Calculated properties

orthorhombic ordered Zr0.5Ti0.5TaMo3 [Amm2] / HISS (remark: doubtful: it includes the strain energy of another functional's geometry) / energy relative to the composition-weighted average of TiTaMo3 and ZrTaMo3 in their Fmm2 forms 4.024 meV per atom